First-principles data

BaCaTi2O6 (space group No. 38)
functional: rigid-ion Morse (force field)
remark: doubtful
volume per atom: 12 Å^3/atom

Eu2AgAuAs2 (space group No. 187), +3% uniaxial strain parallel to [1-100]
functional: DFT-r2SCAN
volume per atom: 24 Å^3/atom

V4CdO10 (space group No. 38)
functional: DFT-PBEsol
volume per atom: 15 Å^3/atom

AcLaTl2Te3Se (space group No. 12), Cm site ordering, fraction of unlike pairs = 42%
functional: DFT-r2SCAN
volume per atom: 38 Å^3/atom